{"compound": "SnGePCl", "system": "sheet, +2.25% biaxial strain in its plane", "method": "LAK", "ionisation energy [eV]": 5.72}